Computed values

Sr2Cu2CoO2S2 in I4/mmm, No. 139 by HSE06 hybrid DFT -> net moment 0.00 μB/atom
LuCuO2 in R-3m by r2SCAN meta-GGA -> net moment 0.00 μB/atom
La2Rh4P3 in I-4m2 by r2SCAN meta-GGA -> net moment 0.00 μB/atom
FeTi15S32 in C2, No. 5 by r2SCAN meta-GGA -> net moment 0.00 μB/atom